DFT results

compound  symmetry  system  method  result
V3RhPt4  Amm2  at 4 GPa  DFT-r2SCAN  lattice constant a 4.364 Å; b-axis length 5.383 Å; unit-cell edge length c 9.496 Å; calculated density 15.43 g/cm³; nearest-neighbor distance averaged over all atoms 2.658 Å; d_min(Pt–first shell) 2.649 Å
RuTiTaO6  P4_2nm  -1.5% biaxial strain in the (001) plane  DFT-r2SCAN  lattice constant a 4.652 Å; unit-cell edge length c 9.057 Å; calculated density 7.216 g/cm³; nearest-neighbor distance averaged over all atoms 1.962 Å; d_min(Ta–first shell) 1.966 Å; distance from Ta to its farthest first-shell neighbor 2.015 Å